At the MS-B86bl level, rhombohedral CsScSSe (#160) shows a V/N of 28.7 Å³ per atom.
At the PET-MAD-S 1.6 (machine-learned potential) level, ZrAuCu4 (F-43m) shows a V/N of 13.7 Å³ per atom.